DD-RSH-CAM run on Zn2SnSiN4 in I-4 finished: computed smallest direct gap = 3.369 eV
hybrid DFT (HSE06) run on post-perovskite PtCaO3 finished: computed smallest direct gap = 3.211 eV
hybrid DFT (HSE06) run on triclinic ordered Mg0.5Cd0.5Se0.5S0.5 in P1, #1 finished: computed smallest direct gap = 2.419 eV
hybrid DFT (HSE06) run on PbCd2S3 in Imm2, +3% uniaxial strain along [001] finished: computed smallest direct gap = 2.656 eV